{"compound": "rhombohedral Li3Pu3TaS8", "space_group": "R-3m", "method": "DFT (r2SCAN)", "absolute value of the spin moment μ_S at the Pu site (SOC included) [Bohr magnetons]": 4.57, "absolute value of the spin moment μ_S at the Ta site (SOC included) [Bohr magnetons]": 0.40, "total spin magnetization with SOC [μB per formula unit]": 15.50}
{"compound": "Li2MnSnCl8", "space_group": "P2/m", "method": "r²SCAN+U+rVV10", "absolute value of the spin moment μ_S at the Mn site (SOC included) [Bohr magnetons]": 4.42}
{"compound": "tetragonal Ti5WZn2", "space_group": "I4/mmm", "method": "DFT (r2SCAN)", "absolute value of the spin moment μ_S at the W site (SOC included) [Bohr magnetons]": 0.22, "total spin magnetization with SOC [μB per formula unit]": 2.85}
{"compound": "orthorhombic UScPo3", "space_group": "Cmcm", "method": "r²SCAN+rVV10", "absolute value of the spin moment μ_S at the U site (SOC included) [Bohr magnetons]": 2.70, "total spin magnetization with SOC [μB per formula unit]": 2.91}
{"compound": "monoclinic Np2O2Br5", "space_group": "C2/m", "method": "r²SCAN+U", "absolute value of the spin moment μ_S at the Np site (SOC included) [Bohr magnetons]": 2.09, "total spin magnetization with SOC [μB per formula unit]": 4.78}
{"compound": "tetragonal Ni2IrPd", "space_group": "P4/mmm", "method": "DFT (r2SCAN)", "absolute value of the spin moment μ_S at the Ni site (SOC included) [Bohr magnetons]": 0.74}
{"compound": "orthorhombic Ce2HfTiN5", "space_group": "Cmc21", "method": "DFT (r2SCAN)", "absolute value of the spin moment μ_S at the Ce site (SOC included) [Bohr magnetons]": 0.41}
{"compound": "MnTeSe4", "space_group": "C2/m", "method": "r²SCAN+rVV10", "absolute value of the spin moment μ_S at the Mn site (SOC included) [Bohr magnetons]": 3.37, "total spin magnetization with SOC [μB per formula unit]": 3.03}
{"compound": "monoclinic Bi2CuO3(SO4)", "space_group": "C2/c", "method": "r²SCAN+U", "absolute value of the spin moment μ_S at the Cu site (SOC included) [Bohr magnetons]": 0.69}
{"compound": "tetragonal CsRbNpO4", "space_group": "I4mm", "method": "DFT (r2SCAN)", "absolute value of the spin moment μ_S at the Np site (SOC included) [Bohr magnetons]": 0.88}
{"compound": "cubic Fr2TcF6", "space_group": "Fm-3m", "method": "DFT (r2SCAN)", "absolute value of the spin moment μ_S at the Tc site (SOC included) [Bohr magnetons]": 1.72, "total spin magnetization with SOC [μB per formula unit]": 3.00}
{"compound": "monoclinic MnPd4Pt", "space_group": "P2/m", "method": "DFT (r2SCAN)", "absolute value of the spin moment μ_S at the Mn site (SOC included) [Bohr magnetons]": 4.13}
{"compound": "PdPuO4", "space_group": "P21/c", "method": "r²SCAN+U", "absolute value of the spin moment μ_S at the Pd site (SOC included) [Bohr magnetons]": 0.41, "absolute value of the spin moment μ_S at the Pu site (SOC included) [Bohr magnetons]": 2.66}
{"compound": "monoclinic Tl2USbTe4", "space_group": "P2/m", "method": "r²SCAN+rVV10", "absolute value of the spin moment μ_S at the U site (SOC included) [Bohr magnetons]": 2.55}
{"compound": "Cr2Rh5Ir", "space_group": "Amm2", "method": "DFT (r2SCAN)", "absolute value of the spin moment μ_S at the Cr site (SOC included) [Bohr magnetons]": 2.48}
{"compound": "tetragonal BiNiTaO6", "space_group": "P42nm", "method": "r²SCAN+U", "absolute value of the spin moment μ_S at the Ni site (SOC included) [Bohr magnetons]": 1.71}